## Ga7P6As in R3, Si substituting for Ga (site 3 of 3), 1 in 14
r2SCAN meta-GGA results
substitution energy E<sub>sub</sub>: 1.74 eV

## Rb<sub>2</sub>CaBr<sub>4</sub> in C2/m, #12, (110) facet, 8.2 Å thin film
HSE06 hybrid DFT results
calculated energy gap: 5.25 eV

## NiTa<sub>2</sub>S<sub>6</sub>, V<sub>S</sub><sup>0</sup> (next to 1 Ni and 2 Ta) in a sheet, vs. pure elements, 27 atoms/cell
r2SCAN meta-GGA results
defect formation energy: 2.45 eV

## Ba<sub>2</sub>AuCu in Amm2, #38
r2SCAN+D4 results
density of states within about 0.4 eV of the Fermi energy: 0.703 states/eV per atom

## rhombohedral KNbO<sub>3</sub> in R3m, #160, Y<sub>Nb</sub>, 1-in-7 replacement
DFT-LDA results
total spin magnetic moment of the cell: 1.999 Bohr magnetons
maximum spin magnetic moment on a single atom: 0.204 Bohr magnetons

## Y<sub>3</sub>Fe<sub>8</sub>Ni in R-3m, #166, V<sub>Fe</sub><sup>0</sup> (6-fold site), periodic cell with 36 atoms
GGA-PBEsol results
density of states within about 0.4 eV of the Fermi energy: 1.078 states/eV per atom
spin polarisation near the Fermi level: -28.33 %
total spin magnetic moment of the cell: 45.09 Bohr magnetons
maximum spin magnetic moment on a single atom: 2.289 Bohr magnetons

## ordered Mg0.5Zn0.5O in Pmma, #51, Zn-site B (site 1 of 2), 1 in every 8 substituted
PET-MAD-S 1.6 (machine-learned potential) results
substitution energy E<sub>sub</sub>: 2.19 eV

## Cu<sub>2</sub>MnSiS<sub>4</sub> in I-42m, #121
r2SCAN meta-GGA results
reciprocal of the direction-averaged inverse hole effective mass: 0.589 m0
G<sub>VRH</sub>: 31.12 GPa
Hill-averaged Young's modulus: 83.01 GPa
second-order elastic constant C<sub>11</sub>: 111.9 GPa
second-order elastic constant C<sub>12</sub>: 75.48 GPa
second-order elastic constant C<sub>13</sub>: 67.65 GPa

## CaSn2S3 in I4/mmm
optB88-vdW results
reciprocal of the direction-averaged inverse hole effective mass: 0.115 m0
G<sub>VRH</sub>: 32.84 GPa
Hill-averaged Young's modulus: 82.54 GPa
second-order elastic constant C<sub>11</sub>: 102.0 GPa
second-order elastic constant C<sub>12</sub>: 51.14 GPa

## cubic TiAl<sub>3</sub>, vanadium on the Ti site, 1-in-8 replacement
WC results
remark: doubtful: it includes the strain energy of another functional's geometry
substitution energy E<sub>sub</sub>: 1.02 eV

## PtPd<sub>3</sub>Bi<sub>8</sub> in R-3, #148
PET-OMAD-S (machine-learned potential) results
remark: without LO-TO splitting
highest optical phonon frequency at Γ: 159 cm-1

## LaPd4Se2 in P42/mnm, K substituting for La, 1 in 4
r2SCAN meta-GGA results
density of states within about 0.4 eV of the Fermi energy: 0.513 states/eV per atom

## Ni4Al in C2/m, Pb substituting for Al, 1 in 6
r2SCAN+rVV10 results
substitution energy E<sub>sub</sub>: 2.56 eV

## Cu<sub>2</sub>Al<sub>3</sub> in P-3m1, #164, Pd<sub>Cu</sub>, 1-in-12 replacement
DFT-LDA results
density of states within about 0.4 eV of the Fermi energy: 0.269 states/eV per atom

## Ni<sub>2</sub>CuAl<sub>5</sub> in R3m, #160
r2SCAN meta-GGA results
density of states within about 0.2 eV of the Fermi energy: 0.393 states/eV per atom

## AlN in R3m, #160, V<sub>Al</sub><sup>0</sup> (site 1 of 5), N-rich limit, 70-atom supercell
r2SCAN+D4 results
remark: doubtful: it includes the strain energy of another functional's geometry
defect formation energy: 6.39 eV

## Ca<sub>2</sub>CoO<sub>3</sub> in Immm, #71
GGA-PBEsol results
remark: doubtful
c-axis lattice parameter: 12.07 angstrom

## TiNi<sub>2</sub>Al<sub>5</sub> in I4/mmm, #139, (100) facet, 7.8 Å thin film
DFT-LDA results
remark: doubtful: it includes the strain energy of another functional's geometry
surface energy per unit area: 2.07 J/m²

## Cu<sub>4</sub>MnSe<sub>4</sub> in I-42m, #121, (001) facet, 5.6 Å thin film
HSE06 hybrid DFT results
maximum spin magnetic moment on a single atom: 4.093 Bohr magnetons

## Na<sub>2</sub>CN<sub>2</sub> in C2/m, #12, (010) facet, 4.9 Å thin film
GGA-PBEsol results
calculated smallest valence-to-conduction band gap at the same k-point: 2.869 eV

## Ag3PTe2S2 in Pc
PBEsol+D3 results
remark: doubtful: it includes the strain energy of another functional's geometry
formation energy per atom: 0.03 eV per atom

## LaPd<sub>4</sub>Sn<sub>2</sub> in P4<sub>2</sub>/mnm, #136, (001) facet, 10.6 Å thin film
r2SCAN meta-GGA results
surface energy per unit area: 1.31 J/m²

## Nb<sub>8</sub>Ge in Fmmm, #69, (010) facet, 9.7 Å thin film
GGA-PBEsol results
surface energy per unit area: 2.85 J/m²

## ordered Al<sub>0.75</sub>Ga<sub>0.25</sub>P<sub>0.75</sub>Sb<sub>0.25</sub> in Amm2, #38
SevenNet-0 (machine-learned potential) results
G<sub>VRH</sub>: 31.09 GPa
Hill-averaged Young's modulus: 82.28 GPa
Γ-point frequency of the computational cell's topmost phonon branch: 389.3 cm-1
VRH Poisson's ratio: 0.323
empirical Vickers hardness estimate: 4.695 GPa
polycrystalline longitudinal elastic wave velocity v<sub>l</sub>: 5.945 km/s

## Sc<sub>3</sub>Pt<sub>2</sub>Sn<sub>3</sub> in P-62m, #189
WC results
density of states within about 0.2 eV of the Fermi energy: 0.480 states/eV per atom

## Ta<sub>2</sub>BSe<sub>2</sub>, Te<sub>Se</sub> in a sheet, 1-in-14 replacement
optB88-vdW results
remark: doubtful
work function Φ: 5.28 eV

## Ga<sub>2</sub>S<sub>2</sub>Te in I4<sub>1</sub>md, #109, Se<sub>Te</sub>, 1-in-6 replacement
r2SCAN meta-GGA results
lattice constant a: 7.099 angstrom
c-axis lattice parameter: 10.27 angstrom
mean distance between the dopant and its 2 nearest neighbours: 2.372 angstrom
volumetric strain based on volume per atom: -0.754 %

## VNbO<sub>4</sub> in I4<sub>1</sub>/a, #88, (001) facet, 10.1 Å thin film
HISS results
remark: doubtful: it includes the strain energy of another functional's geometry
surface energy per unit area: 0.29 J/m²

## La<sub>2</sub>VPt<sub>3</sub>Si<sub>4</sub> in P-4m2, #115, Al<sub>Si</sub> (site 2 of 3), 1-in-16 replacement
HSEsol results
density of states within about 0.4 eV of the Fermi energy: 0.354 states/eV per atom
spin polarisation near the Fermi level: -3.31 %
total spin magnetic moment of the cell: 10.31 Bohr magnetons
maximum spin magnetic moment on a single atom: 2.310 Bohr magnetons

## YAlO<sub>3</sub> in Pnma, #62, Ir<sub>Al</sub>, 1-in-8 replacement
HSE06 hybrid DFT results
lattice constant a: 5.388 angstrom
unit-cell parameter b: 7.401 angstrom
c-axis lattice parameter: 5.186 angstrom
mean distance between the dopant and its 6 nearest neighbours: 2.036 angstrom
volumetric strain based on volume per atom: 2.094 %

## Hf<sub>4</sub>SnS<sub>3</sub>Se<sub>7</sub> in P3m1, #156
DFT-LDA results
remark: doubtful: it includes the strain energy of another functional's geometry
formation energy per atom: -1.21 eV per atom

## BiInO3 in Pna21, (100) surface, 11.9 Å film
HSE06 hybrid DFT results
calculated energy gap: 3.70 eV